polar orthorhombic Hf0.5Zr0.5O2 (space group 29) with cation-site La at 12.5% and compensating O vacancies on 3.12% of the O sublattice, clamped to the polar phase's (001) plane at -2% biaxial strain, in its own lowest orientation, one quasi-random Hf14Zr14La4O62 cell by LDA (remark: not checked against measurements) => E − E(monoclinic film) -40.6 meV per formula unit
amorphous Ga-Zn oxide (Ga:Zn = 2:1), O atom (bonded to 2 Ga and 1 Zn; 3.46 Å from the defect) at interstitial H (charge -1; as a hydroxyl; nearest metals Ga at 2.2 Å, Ga at 2.2 Å, Zn at 2.4 Å, Ga at 2.9 Å and Ga at 3.1 Å) by LAK on r²SCAN geometries (remark: such values missed their lab check; a learned potential made the glass; metals trap two of the electrons) => C_Q(¹⁷O) 4.58 MHz
wurtzite Al0.75Sc0.25N co-doped with Be on 8.33% of cation sites and O on 8.33% of anion sites, stress-free, one quasi-random Al32Sc12Be4N44O4 cell, lowest unconstrained path found for polarization reversal in 48 formula units by r2SCAN (remark: not checked against measurements) => switching barrier Eb 64.6 meV per formula unit
amorphous In-Zn oxide (In:Zn = 5:1), In atom (with a share of the trapped electrons; neighbours O at 2.06, 2.22, 2.23 and 2.37 Å; nearest metal In at 2.93 Å; 1.95 Å from the defect) at an O vacancy holding one H (charge -1; as H on metal; the missing O was bonded to 3 In; nearest metals In at 1.7 Å, In at 1.9 Å, In at 2.3 Å, Zn at 3.0 Å and In at 3.8 Å) by LAK ΔSCF on r²SCAN geometries (remark: not checked against measurements; a learned potential made the glass; it may ionize in a larger cell; metals trap two of the electrons, and in HSE06 such forms are almost never as stable as charge +1; without the cell's charged background, about 0.2 eV higher per unit of positive charge) => XPS chemical shift ΔEb of the In 3d level relative to its mean in the defect-free film -0.50 eV